Task: estimate the r2SCAN+D4 result for MgCdZnO3 (P-3m1) (-1% uniaxial strain along [0001]).
Answer: lowest q = 0 optical phonon frequency ν_opt (minus sign if imaginary) 62.77 cm^-1, relative permittivity ε_r (electronic contribution, averaged over directions) 4.406 and long-wavelength index of refraction (isotropic average) 2.099